First-principles data

r2SCAN run on monoclinic HfO2 [P21/c], S on O's site next to Y on Hf's site (remark: S_O–Y_Hf(+7) may not be converged; a level of S_O–Y_Hf may be missing) finished: metastable (+7/+6) defect level above the top of the valence band = 0.33 eV
r2SCAN run on monoclinic ZrO2 [P21/c], Mg on Zr's site next to Sc on Zr's site finished: metastable (-1/-2) defect level above the top of the valence band = 0.98 eV, metastable (-2/-3) defect level above the top of the valence band = 0.69 eV